Computed values

| formula | symmetry | case | measured | method | remark | result |
|---|---|---|---|---|---|---|
| hcp elemental magnesium | - | - | shear modulus 17 GPa (hcp), Young's modulus 44 GPa (hcp), C11 59.5 GPa (hexagonal, single crystal, 298 K), C12 26.2 GPa (hcp, single crystal, 298 K), C13 21.7 GPa (single crystal, 298 K, adiabatic, ultrasonic pulse) | BLYP | - | avg. Fermi velocity vF 10.24 10⁵ m/s; arithmetic mean of the Voigt and Reuss shear moduli 17.52 GPa; E_Hill 44.47 GPa; elastic tensor component C11 53.57 GPa; elastic tensor component C12 19.34 GPa; elastic tensor component C13 21.21 GPa |
| awaruite (FeNi3) | - | (001) plane strained biaxially by +2% | - | LAK | doubtful | avg. Fermi velocity vF 3.954 10⁵ m/s |
| tetragonal FeMnTa2 | #123 | - | - | WC | doubtful | avg. Fermi velocity vF 3.479 10⁵ m/s |
| trigonal Ga2NSb | #156 | - | - | DFT-PBEsol | doubtful | avg. Fermi velocity vF 4.747 10⁵ m/s |